Computed values

With rev-vdW-DF2, we obtain for the reaction Mo(PhEt)* → Mo* + PhEt* on Mo(321) (PhEt: ethylbenzene) (remark: this method puts whole depositions too far uphill) a reaction energy (each species adsorbed separately) of 0.16 eV. With RPBE//rev-vdW-DF2, we obtain for RuH(PF₃)* dissociation to Ru(PF₃)* + H* over the Ru/Si-terminated CsCl-type RuSi(110) slab (remark: this method puts whole depositions too far uphill) a reaction energy (each species adsorbed separately) of 0.47 eV. With optB88-vdW//rev-vdW-DF2, we obtain for cyclo[C(CH)CCCCHCH]* → cyclo[C(C)CCCCHCH]* + H* on Ru(101̄5) (remark: not checked against measurements) a reaction energy (each species adsorbed separately) of 0.06 eV. Calculations on the reaction C5HF6O2* + H2 → Hhfac + H* at a full inhibitor layer of hexafluoroacetylacetone (enol) (bound by Hhfac → C5HO2F6* + ½ H2; 2.7 per nm²) on clean (111) surface of copper (1.48 nm² supercell) with RPBE//r2SCAN+rVV10 (remark: r2SCAN+rVV10 missed its lab check on layers' densities and losses) yield a reaction energy (from the separated reactants to the adsorbed products) of -1.09 eV, a reaction energy (from the separated reactants to the separated products) of -1.96 eV, a reaction energy (from the separated reactants to the separated products, with the surface annealed) of -1.86 eV and a desorption energy of the gaseous product of -0.87 eV. With optB88-vdW//rev-vdW-DF2, we obtain for the dissociation of adsorbed Ti(CH₃) into adsorbed Ti(CH₂) and H on the N/Ti-terminated TiN(100) surface (remark: this method puts whole depositions too far uphill) a reaction energy (each species adsorbed separately) of 0.76 eV. Calculations on the reaction O-H* + Ru(EtCp)2 → O-Ru(EtCp)* + EtCpH (Ru(EtCp)2 = bis(ethylcyclopentadienyl)ruthenium) on OH-terminated 4H-SiC(0001) (one OH per surface Si atom) (0.98 nm² supercell) with ωB97M-V//r2SCAN+rVV10 (remark: not checked against measurements; on the hexagonally stacked one of this polytype's two terraces) yield a reaction energy (from the separated reactants to the separated products) of 1.46 eV. Calculations on cleavage of adsorbed cyclo[CH(SiCl)CHCHCHCH] into adsorbed cyclopentadienyl and adsorbed SiCl on the Si-terminated CoSi₂(111) surface with RPBE//rev-vdW-DF2 (remark: not checked against measurements) yield a reaction energy (each species adsorbed separately) of -0.24 eV. Calculations on the reaction Si-CH3 + HBr → Si-Br + CH4 of one molecule with one Si-CH3 bond in hydrogenated amorphous silicon carbon nitride (SiCN:H) with 39 at.% H (model composition Si₃₆N₂₂C₂₈H₅₄) (one representative site, d(Si–C) = 1.86 Å, attacked Si bound to 2 N + 2 C, leaving C to 3 H + 1 Si, ∠Si–C–X = 110°, 110°, 113°) with PBE0-D3(BJ) on r2SCAN+rVV10 geometries (remark: the same calculation in r2SCAN+rVV10 missed its lab check on reaction energies; the glass is a bond-switching model) yield a reaction energy (from the free gas and the empty glass, with the by-product removed to the gas, negative if favourable) of -1.29 eV. Calculations on the elementary step SiCl₂CH₃(ad) → CH₃(ad) + SiCl₂(ad) on TiSi(210) terminated by Si atoms (axis order b < c < a) with r2SCAN+rVV10//rev-vdW-DF2 (remark: not checked against measurements) yield a reaction energy (each species adsorbed separately) of 0.81 eV. With r2SCAN+rVV10, we obtain for the etch step (*Si)2(*SiH)SiCl + HCl(g) → (*Si)2SiCl2 + *SiH2 (HCl breaking the Si-Si dimer bond) on dimer-reconstructed Si(100)-(2×1) surface with each dimer atom capped by one H (1.18 nm² surface cell) (remark: not checked against measurements) a reaction energy (from the separated reactants to the product) of -0.76 eV. With optB88-vdW//rev-vdW-DF2, we obtain for the reaction SiFI* → SiF* + I* on Si-terminated tetragonal MoSi2(112) (remark: not checked against measurements; the surface itself rearranges) a reaction energy (each species adsorbed separately) of -0.15 eV. Calculations on CH₃CH(CH₃)OH(ads) → CH₃C(CH₃)OH(ads) + H(ads) on the Co(0001) surface with RPBE//rev-vdW-DF2 (remark: not checked against measurements) yield a reaction energy (each species adsorbed separately) of 0.75 eV. With r2SCAN+rVV10//rev-vdW-DF2, we obtain for the surface reaction Ir(CH₂CHCH₂)(CO)₃(ads) + O(ads) → Ir(CO)₃(ads) + CH₂CH(CH₂)O(ads) on Ir(111) (remark: this method puts whole depositions too far uphill; a bond is so stretched that an adsorbate may be little more than its pieces; a ligand is bound by another atom than usual) a reaction energy (each species adsorbed separately) of 0.04 eV. Calculations on W(OH)(ads) → WO(ads) + H(ads) on the W(110) surface with rev-vdW-DF2 (remark: this method puts whole depositions too far uphill) yield a reaction energy (each species adsorbed separately) of -0.62 eV. With PBE0-D3(BJ) on r2SCAN+rVV10 geometries, we obtain for the reaction Si-O + HBr → Si-Br + H-O of one molecule with one Si-O bond in Si₃₂C₁₆O₄₈H₃₂ supercell representing OSG (SiCOH) with one CH₂ bridge per three oxygen bridges (lowest value found among bonds of this type) (remark: the same calculation in r2SCAN+rVV10 missed its lab check on reaction energies; the glass is a bond-switching model) a reaction energy (from the free gas and the empty glass, negative if favourable) of -0.07 eV. Calculations on Al(C₂H₅)₃F* → Al(C₂H₅)₂F* + C₂H₅* on Al-terminated RuAl(100) with rev-vdW-DF2 (remark: this method puts whole depositions too far uphill) yield a reaction energy (each species adsorbed separately) of -0.44 eV.